MACE-MPA-0+D3(BJ) (machine-learned potential) gives hafnium germanate (HfGeO₄) (P4̄2₁m) a heat of formation of -2.75 eV/atom.

PBE gives Au₂CuInSb (P3m1) a heat of formation of -0.03 eV/atom.

PBEsol predicts that AlB₃N₂P₂ (R3m) has a heat of formation of -0.58 eV/atom.

PET-OMAD-S+D3(BJ) (machine-learned potential) predicts that In3Sc5N8 (P3m1) has a heat of formation of -1.24 eV/atom.

SevenNet-l3i5 (machine-learned potential) predicts that Ga₃AlN₃As (P3m1) (remark: doubtful: it relaxed to a cell whose proportions differ from the given one's by over 8%) has a heat of formation of -0.46 eV/atom.

LDA predicts that Cd2InGaAl2O8 (Pm) (remark: doubtful: it includes the strain energy of another functional's geometry) has a heat of formation of -2.19 eV/atom.

LDA gives Cd₄ZnO₅ (I4/mmm) a heat of formation of -1.18 eV/atom.

LDA predicts that cubic perovskite yttrium orthoaluminate (Pm3̄m) has a heat of formation of -3.61 eV/atom. Experiment gives YAlO3 (perovskite, Pnma) a formation enthalpy of -1813.4 kJ/mol, or -3.7589 eV/atom (298 K).

SevenNet-l3i5 (machine-learned potential) predicts that SrTiO3 (Amm2) has a heat of formation of -3.15 eV/atom. Measurements on SrTiO3 (Pm-3m) find a formation enthalpy of -1672.4 kJ/mol, or -3.4666 eV/atom (298 K).

LDA predicts that Mo₆NiTe₈ (R3̄) (remark: doubtful: it includes the strain energy of another functional's geometry) has a heat of formation of -0.06 eV/atom.

LDA predicts that S2SiO6 (P21/c) has a heat of formation of -1.97 eV/atom.

PBEsol gives Sc₂In₂AlN₅ (Imm2) a heat of formation of -0.94 eV/atom.